DFT results

Task: estimate the r2SCAN result for P4̅m2 InAlP2 with S at 1.4×10²¹ cm⁻³ on 6.25% of P sites (ordered alloy, periodic array of neutral dopants, at the undoped r2SCAN lattice, site symmetry mm2) (remark: not checked against measurements).
Answer: average bond length around S 2.546 Å, shortest nearest-neighbour bond length at the sulfur atom 2.414 Å, maximum nearest-neighbour distance of S 2.678 Å, S offset from the regular lattice position 0.03 Å and average distance from the original host atom to its nearest neighbors before substitution 2.463 Å